Calculated properties

According to r²SCAN, PdZn2 [Cmcm] has an average QTAIM charge of Pd of -0.61 e and an average QTAIM charge of Zn of 0.30 e.